First-principles data

Formula, Symmetry, Theory, Shortest Ni nearest-neighbour distance [Å], Longest Ni–neighbour distance in the first coordination sphere [Å]
monoclinic RhCo4Ni, Cm, PBE, 2.456, 2.575